Simulation summary

Ti$_{2}$Cr$_{3}$Fe (R$\bar{3}$m)
functional: r²SCAN
relative change in magnetic moment per unit volumetric strain, (dM/M)/(dV/V): 6.03
K: 130 GPa

ordered Mg$_{0.5}$Hg$_{0.5}$Se (Pna2$_{1}$)
functional: r2SCAN+rVV10
44 component of the elastic stiffness tensor in Voigt notation: 12.2 GPa
55 component of the elastic stiffness tensor in Voigt notation: 12.0 GPa
66 component of the elastic stiffness tensor in Voigt notation: 13.2 GPa

LaPt2O4 (I41/a)
functional: r²SCAN
mean Bader basin volume V$_{Bader}$ of La: 17.3 Å3
mean Bader basin volume V$_{Bader}$ of Pt: 15.5 Å3
mean Bader basin volume V$_{Bader}$ of O: 10.9 Å3

CuAu$_{6}$In (P4/mmm)
functional: r²SCAN
D(E$_{F}$): 0.30 per eV per atom